DFT results

a free-standing (001) film of 6 cation layers cut from polar orthorhombic (Pca21) HfO2, polar axis c, with 1 × (3 O replaced by 2 N) on each face per 26 Å² cell, faces named by its polarization as cut by r2SCAN+rVV10 (remark: not checked against measurements; the film left that phase as it relaxed, and what it became depends on the search) => slab excess energy over the bulk crystal and isolated NH3 and H2O at 0 K, divided by the combined area of both faces 5.455 J/m2, E_rel w.r.t. bulk monoclinic P21/c, NH3(g) and H2O(g) at 0 K 1531.5 meV per cation, vacuum-level shift on going from the negatively to the positively polarised face 1.38 eV
slab model of the orthorhombic Pca21 Hf0.5Zr0.5O2 (111) surface (free-standing, 5 cation layers), c-axis polarization, alternating hafnium and zirconium planes, H2O uptake of 6 per 45 Å² per side by PBEsol on r2SCAN+rVV10 geometries (remark: not checked against measurements; includes the effect of the field from its faces' net charge) => slab energy in excess of the bulk crystal and free H2O at 0 K, divided by the total area of both surfaces -0.746 J/m2, E_rel w.r.t. monoclinic P21/c bulk and H2O(g) at 0 K -156.0 meV per cation
slab model of the orthorhombic Pca21 ZrO2 (001) surface (free-standing, 7 cation layers), polar c axis, bare surfaces, positive and negative faces defined by the polarization before relaxation by LDA on r2SCAN+rVV10 geometries (remark: not checked against measurements; the film left that phase as it relaxed, and what it became depends on the search) => surface excess energy per unit area relative to the parent crystal, averaged over both sides 1.801 J/m2, energy above the bulk monoclinic (P21/c) polymorph 468.8 meV per cation, vacuum-level shift on going from the negatively to the positively polarised face 0.04 eV